| formula | symmetry | theory | calculated E_gap [eV] |
|---|---|---|---|
| Ba₂InGaSe₅ | No. 36 | HSE | 1.98 |
| Tl₂NpCl₆ | No. 14 | r2SCAN+U | 2.31 |
| HfZr₂NiAu₂Al₃ | No. 38 | r²SCAN | 0.00 |
| BaGa₂Se₄ | No. 97 | HSE | 2.84 |